monoclinic Cd₂PbSeTe₂ (Cm) (+0.75% uniaxial strain along [010]) was studied in DFT (PBEsol) (remark: without LO-TO splitting), where its top optical phonon equals 180 cm-1.